First-principles data

When the recoil ejection of MoF from the surface of initially clean Mo(100) surface with F at a coverage of 1.3 × 10¹⁴ cm⁻² (collective kick of the MoF unit (shared ligands in) along the surface normal, outward, 9 Mo–Mo and 1 F–Mo bonds to the surface, Mo at −1.69 Å relative to the highest atom, 0.79 nm² cell, 0 K, one 7.926 eV trajectory) is calculated with r²SCAN molecular dynamics, the net spin moment inside the atomic spheres of the MoF at 15.34 fs is 0.00 Bohr magnetons, the net spin moment inside the atomic spheres of the MoF at 31.83 fs is 2.46 Bohr magnetons, the net spin moment inside the atomic spheres of the MoF at 50.34 fs is 3.07 Bohr magnetons, the net spin moment inside the atomic spheres of the MoF at 73.02 fs is 3.60 Bohr magnetons, the net spin moment inside the atomic spheres of the MoF at 99.17 fs is 3.66 Bohr magnetons and the net spin moment inside the atomic spheres of the MoF at 127.81 fs is 3.89 Bohr magnetons.